Calculations on D022 VNi3 in I4/mmm with PET-OMat-S (machine-learned potential) yield a formation enthalpy of -0.24 eV/atom.
Calculations on Ni5Pt3GeSi7 in Pm with PBE yield a theoretical density of 8.726 g/cm³, an average nearest-neighbor distance ⟨dNN⟩ of 2.349 Å, a lattice parameter a of 5.358 Å, a lattice constant b of 3.477 Å, a cell length c of 11.73 Å and a β (conventional cell) of 90.07 °.
With LDA, we obtain for a neutral boron interstitial in CoPdTe4 in P2/m (-1.6% biaxial strain in the (001) plane ({10-10} of the parent hexagonal lattice), 24-atom supercell) a maximum host-atom displacement of 1.768 Å.
With PBE, we obtain for a nanosheet of BiScSb2Se2Te4 (remark: doubtful) an IP of 5.42 eV.
With PBEsol, we obtain for a neutral carbon-site vacancy (site 1 of 6) in TiSi5C6 in P3m1 (48 atoms/cell) an average outward breathing displacement of the defect's nearest neighbours of -0.038 Å and a maximum host-atom displacement of 0.215 Å.
Calculations on the chalcopyrite CdGeAs2 (110) surface (8.4 Å slab) with LDA yield a calculated lowest direct bandgap of 0.773 eV. In the lab, bulk CdGeAs2 (chalcopyrite, I-42d) shows a band gap of 0.53 eV (298 K).
With HSE06, we obtain for a neutral hafnium antisite on the titanium site (site 1 of 2) in HfZrTi2O8 in P2 (24 atoms/cell) a calculated largest eigenvalue gap in the neighborhood of the Fermi level of 4.770 eV and a calculated HOMO-LUMO energy gap ΔEHL of 4.770 eV.
Calculations on Cd2Zn2Se3S in Fmm2 with PET-OMat-S+D3(BJ) (machine-learned potential) yield a formation enthalpy of -0.63 eV/atom.
Calculations on the tetragonal LaOCl (100) surface (10.3 Å slab) with r2SCAN yield an electron affinity χ of 1.25 eV.
With GFN1-xTB (tight binding), we obtain for AlGa3P2As2 in Pm a B0 of 61 GPa.
Calculations on the (110) surface of FeNi2 in I4/mmm (7.1 Å film) with PBE (remark: doubtful) yield a spin polarisation in the vicinity of the Fermi level of -71.22 %.
With WC, we obtain for the W2MoSi6 (100) surface in C2/m (7.8 Å slab) (remark: doubtful: it includes the strain energy of another functional's geometry) a surface energy γ of 2.66 J/m2.
With PBE, we obtain for Mg4Zn3HgSe2Te6 in Cm a volume per atom of 31.0 Å³ per atom.
Calculations on a neutral oxygen-site vacancy (site 3 of 4) in HfSnSi2O8 in Cmm2 (24-atom supercell, referenced to the pure elements) with PBE yield a defect formation energy of 4.30 eV.
Calculations on tin-site antimony in TiSn3S8 in R-3m (1/12 substitution) with PET-MAD-S 1.6 (machine-learned potential) yield a substitutional energy of 0.72 eV.
With r2SCAN, we obtain for tellurium-site phosphorus in a sheet of PtTe2 (doped with 4.17% phosphorus) a total spin magnetic moment of the cell of 1 μ_B and a max. atomic spin moment ms of 0.198 μ_B.
With PET-MAD-S 1.6 (machine-learned potential), we obtain for GeSi3C3Sn in Cm a polycrystalline shear modulus in the Voigt-Reuss-Hill approximation of 110.2 GPa, a Young's modulus (Voigt–Reuss–Hill average) of 265.8 GPa, a polycrystalline Poisson's ratio ν (Hill average) of 0.206, an empirical-model Hv of 16.64 GPa, a vL (polycrystal) of 7.972 km/s and a S-wave velocity of the polycrystalline material of 4.852 km/s.
With PBE+D3, we obtain for GeSi2O6 in C2 a calculated band gap Eg of 4.59 eV.
With SCAN, we obtain for the (11-20) surface of Ga3Al2P2As3 in R3m (8.0 Å film) a calculated lowest direct bandgap of 1.775 eV.
Calculations on GeSiO4 in Cmmm with PBE (remark: doubtful: it includes the strain energy of another functional's geometry) yield a formation enthalpy of -2.07 eV/atom.
With PBEsol, we obtain for InAl in Pm an average distance between In and its 12 nearest neighbours of 3.173 Å.
With LDA, we obtain for a neutral Si vacancy (site 7 of 7) in SnSi7 in P3m1 (32-atom cell, Si-rich) (remark: doubtful: it includes the strain energy of another functional's geometry) a defect formation energy of 3.39 eV.
With MACE-MPA-0 (machine-learned potential), we obtain for Ni substituting for Pt in PtHg4 in Im-3m (1 in 5) a substitutional energy of 0.60 eV.
Calculations on the CePtSi2 (001) surface in Cmcm (8.5 Å slab) with PBE yield a max. atomic spin moment ms of 0.667 μ_B.
With PBE, we obtain for a nanosheet of SnWS4 a density of states N(E) averaged over approximately EF ± 0.4 eV of 0.311 states/eV per atom.
With LDA, we obtain for the MnP-type NiGe (001) surface (8.6 Å slab) a density of states N(E) averaged over approximately EF ± 0.2 eV of 0.489 states/eV per atom.
Calculations on the ZrGeTe4 (110) surface in Cmc21 (3.8 Å slab) with LDA yield an electron affinity χ of 4.08 eV.
With MACE-MPA-0 (machine-learned potential), we obtain for zinc-blende AlP in F-43m a maximum phonon frequency at Γ (simulation cell) of 416.8 cm-1.
With r2SCAN+D3(BJ), we obtain for SrLi4CTe in R3m (remark: doubtful: it includes the strain energy of another functional's geometry) a formation enthalpy of -0.34 eV/atom.
Calculations on a neutral platinum antisite on the tungsten site in MoPt2-type WPt2 (platinum-rich, 27 atoms/cell) with PET-OMat-S (machine-learned potential) yield a defect formation energy of -0.29 eV.
With PBE, we obtain for a neutral titanium antisite on the silicon site (next to 5 Si, 2 Ta and 3 Ti) in TiTa2Ge2Si4 in C2 (27-atom supercell, referenced to the pure elements) a defect formation energy of 1.02 eV.
With PET-OMat-S (machine-learned potential), we obtain for NiCuAl in P3m1 a volume per atom of 12.4 Å³ per atom.